First-principles data

Calculations on Al<sub>2</sub>O<sub>3</sub>–Li<sub>2</sub>O–SrO glass (51.3 mol% Al<sub>2</sub>O<sub>3</sub>, 16.8 mol% Li<sub>2</sub>O, 31.9 mol% SrO) with r2SCAN+rVV10 (remark: a learned potential made the glass) yield a specific mass of 3.24 g cm⁻³. With r2SCAN+rVV10, we obtain for In<sub>2</sub>O<sub>3</sub>-SnO<sub>2</sub>-Ga<sub>2</sub>O<sub>3</sub> glass (molar ratio 29.3:57.1:13.6) (remark: a learned potential made the glass; this method failed its lab check; its conductivities tend to be low) a harmonic (Allen-Feldman) thermal conductivity at 100 K of 0.435 W/(m·K), a harmonic (Allen-Feldman) thermal conductivity at 150 K of 0.577 W/(m·K), a harmonic (Allen-Feldman) thermal conductivity at 200 K of 0.675 W/(m·K), a harmonic (Allen-Feldman) thermal conductivity at 250 K of 0.744 W/(m·K), a harmonic (Allen-Feldman) thermal conductivity at 400 K of 0.850 W/(m·K) and a harmonic (Allen-Feldman) thermal conductivity at 500 K of 0.882 W/(m·K). Calculations on C<sub>69</sub>Si<sub>16</sub>N<sub>15</sub> glass (ρ = 3.260 g/cm³) with r2SCAN+rVV10 (remark: a learned potential made the glass) yield a Young's modulus E of 503.235 GPa, a mean coordination number (MCN) of 3.700, an average distance between bonded atoms of 1.617 Å, a formation energy of 0.268 eV per atom and a pressure of 15.774 GPa. Calculations on SiO<sub>2</sub>–B<sub>2</sub>O<sub>3</sub>–CaO glass (59 mol% SiO<sub>2</sub>, 15.6 mol% B<sub>2</sub>O<sub>3</sub>, 25.4 mol% CaO) with r2SCAN+rVV10 (remark: a learned potential made the glass) yield an average Born dynamical charge of boron of 2.13 e, an average Born dynamical charge of calcium of 2.35 e, an average Born dynamical charge of oxygen of -1.66 e and an average Born dynamical charge of silicon of 3.20 e. With r2SCAN+rVV10, we obtain for Si<sub>64</sub>N<sub>36</sub> glass (ρ = 2.281 g/cm³) (remark: a learned potential made the glass) a harmonic vibrational heat capacity per unit mass at 500 K of 0.912 J/(g K) and a harmonic vibrational heat capacity per unit mass at 600 K of 0.957 J/(g K). With r2SCAN+rVV10, we obtain for Ge<sub>18</sub>Te<sub>52</sub>S<sub>30</sub> glass (at.%) (remark: a learned potential made the glass; the alloy has partly unmixed; this method failed its lab check; its conductivities tend to be low) a harmonic (Allen-Feldman) thermal conductivity at 100 K of 0.120 W/(m·K), a harmonic (Allen-Feldman) thermal conductivity at 150 K of 0.127 W/(m·K), a harmonic (Allen-Feldman) thermal conductivity at 200 K of 0.130 W/(m·K), a harmonic (Allen-Feldman) thermal conductivity at 250 K of 0.132 W/(m·K), a harmonic (Allen-Feldman) thermal conductivity at 400 K of 0.134 W/(m·K) and a harmonic (Allen-Feldman) thermal conductivity at 500 K of 0.134 W/(m·K). Calculations on non-crystalline Zr<sub>77</sub>Mo<sub>23</sub> (at.%) with r²SCAN (remark: a learned potential made the glass) yield a gravimetric density of 7.142 g cm⁻³, a mean coordination number (MCN) of 12.503, an average distance between bonded atoms of 3.140 Å and a formation energy of 0.130 eV per atom. Calculations on amorphous W68Ta21Si11 with r²SCAN (remark: a learned potential made the glass) yield a harmonic vibrational heat capacity per unit mass at 100 K of 0.102 J/(g K), a harmonic vibrational heat capacity per unit mass at 150 K of 0.123 J/(g K), a harmonic vibrational heat capacity per unit mass at 200 K of 0.133 J/(g K), a harmonic vibrational heat capacity per unit mass at 250 K of 0.138 J/(g K), a harmonic vibrational heat capacity per unit mass at room temperature of 0.142 J/(g K) and a harmonic vibrational heat capacity per unit mass at 400 K of 0.145 J/(g K).